DFT results

- amorphous indium gallium zinc oxide with an atomic ratio of In:Ga:Zn = 1:3:6, Zn atom (bonded to 4 O; 2.94 Å from the defect) at interstitial H (charge +1; as a hydroxyl; nearest metals Zn at 2.4 Å, Zn at 2.4 Å, Zn at 2.5 Å, In at 2.8 Å and Ga at 2.8 Å): r²SCAN (remark: such values missed their lab check; a learned potential made the glass; includes a lasting rearrangement of the glass; the sign means little, as η is near 1) ⁶⁷Zn NQCC (C_Q) -14.2 MHz, electric field gradient asymmetry parameter 0.92
- amorphous gallium zinc oxide with an atomic Ga:Zn ratio of 1:1, Zn atom (bonded to 4 O; 3.22 Å from the defect) at an O vacancy with one H 3.9 Å away (charge -1; as H on metal; the missing O was bonded to 3 Ga; the metals nearest to the vacant site are Ga at 1.3 Å, Ga at 1.5 Å, Zn at 1.8 Å, Zn at 3.2 Å and Zn at 3.3 Å): r²SCAN (remark: such values missed their lab check; a learned potential made the glass; metals trap two of the electrons) ⁶⁷Zn NQCC (C_Q) -13.0 MHz, electric field gradient asymmetry parameter 0.85